{"compound": "initially bare amorphous Al2O3 slab with 2.7 O/nm² removed and 2 Cl added in place of each", "system": "reaction O(surface) + Cl2(g) → 2 Cl(surface) + 1/2 O2(g), in-plane supercell area: 1.11 nm2", "method": "HSE06//r2SCAN+rVV10", "remark": "not checked against measurements; a rebuilt layer, which a real surface needn't reach; one patch of a glass that a learned potential made", "mean reaction energy (from zero up to this coverage) [eV]": -0.68}